Within HSE06+D3(BJ), Sb7PS12 (#6) (remark: doubtful: it includes the strain energy of another functional's geometry) is found to have a mixing energy relative to Sb2S3 and P2S3 in the Pnma structure of 15.32 meV per atom.